[r2SCAN+rVV10] BaSrMgS₃ (Pnma): barium 5p occupation number per atom = 6.0, barium 5p band centre (filled states only, valence band top at zero) = -11.58 eV, sulfur 3p occupation number per atom = 5.5, sulfur 3p band centre (filled states only, valence band top at zero) = -1.38 eV
[r2SCAN+rVV10] Sc₅GeBi₄ (I4/m): scandium 3d occupation number per atom = 1.8, barycentre of the filled part of the Sc 3d band referenced to the Fermi energy = -1.56 eV, germanium 4s occupation number per atom = 1.5, barycentre of the filled part of the Ge 4s band referenced to the Fermi energy = -7.82 eV, germanium 4p occupation number per atom = 3.4, barycentre of the filled part of the Ge 4p band referenced to the Fermi energy = -1.41 eV
[r2SCAN+rVV10] LaAc₅P₆ (C2/m): lanthanum 5d occupation number per atom = 1.8, lanthanum 4f occupation number per atom = 0.2, lanthanum 4f band centre (filled states only, valence band top at zero) = -0.92 eV, actinium 6d occupation number per atom = 1.9, actinium 5f occupation number per atom = 0.4, actinium 5f band centre (filled states only, valence band top at zero) = -2.20 eV
[r2SCAN+U] Rb2WClF6 (P1): rubidium 4p occupation number per atom = 6.0, rubidium 4p band centre (filled states only, valence band top at zero) = -9.28 eV, tungsten 5d occupation number per atom = 2.9, tungsten 5d band centre (filled states only, valence band top at zero) = -5.77 eV, chlorine 3p occupation number per atom = 5.8, chlorine 3p band centre (filled states only, valence band top at zero) = -0.48 eV